{"compound": "the reaction BBr3* → BBr2* + Br* on Mo(321)", "method": "harmonic transition-state theory on rev-vdW-DF2", "remark": "this method missed its lab check on barriers; no saddle, as the path falls straight to the products; a reactant or product has no intact minimum; further bonds break past the saddle", "log10 of the backward rate constant in s⁻¹ (300 °C, per site at unit coverages)": 3.7}